| compound | symmetry | system | method | computed band gap [eV] | measured |
|---|---|---|---|---|---|
| CdKP | P4/nmm | - | LDA (VWN) | 0.4 | - |
| Na5BrI4 | I4/mmm | - | r²SCAN | 4.4 | - |
| h-boron nitride | P6_3/mmc | uniaxially strained by +3.6% along [1-100], zero transverse strain | evGW0@r2SCAN | 5.9 | unstrained BN (hexagonal, P63/mmc): band gap 6.4 eV (approximate) |
| Ta4TiHf | F-43m | in the unit cell of HfZrTa4 | HSE | 0.0 | - |
| CuSr2 | Fm-3m | in the unit cell of Sr2Rh | TM | 0.0 | - |
| In2NiLaSi | Imm2 | - | HSE | 0.0 | - |
| Zn4CdMg3Te8 | P3m1 | - | r²SCAN | 1.5 | - |
| Co3GeAl2 | P4/mmm | - | HSE12 | 0.0 | - |
| InRu2Y3 | P4/mmm | +2% (110) biaxial strain | PBEsol+DMFT | 0.0 | - |
| CsPN2 | Fd-3m | - | MN12-SX | 4.6 | - |
| PdIrZr6 | I4/mmm | in the unit cell of Ti6IrPd | r2SCAN+SOC | 0.0 | - |
| potassium lanthanum fluoride | P4/mmm | - | MS2 | 7.1 | - |
| PtNi3 | R-3m | - | AM05 | 0.0 | - |
| Al2Te5 | Cmc2_1 | - | LDA | 1.0 | - |
| zinc indium selenide | P-42m | - | HSE | 1.8 | ZnIn2Se4 (phase not stated): band gap 1.82 eV (one of three discrepant reported values) |
| In3Ir2TiZr2 | Amm2 | - | GGA-PBEsol | 0.0 | - |
| V2B3 | Cmcm | ε_[100] = +1%, uniaxial | HSE | 0.0 | - |
| InGa3P3As | R3m | - | HSE | 1.1 | - |
| L12 Pt3V | - | ε_[001] = -3%, uniaxial | HSE | 0.0 | - |
| Ga3AlPAs3 | Pmm2 | - | BEEF-vdW | 0.7 | - |
| PbTi3 | P6_3/mmc | - | PBEsol+SOC | 0.0 | - |
| Mo2SSe2Te | Pm | +1% biaxial strain in the (001) plane | r²SCAN | 0.9 | - |
| Ag2InSb | R-3m | - | WC | 0.0 | - |
| YLiSeTe | R3m | - | r²SCAN | 1.5 | - |